First-principles data

| crystal | symmetry | case | functional | remark | E_surf [J m⁻²] |
|---|---|---|---|---|---|
| MoCo3N4 | No. 160 | (11-26) facet | r2SCAN meta-GGA | perhaps lowered by a distortion | 1.88 |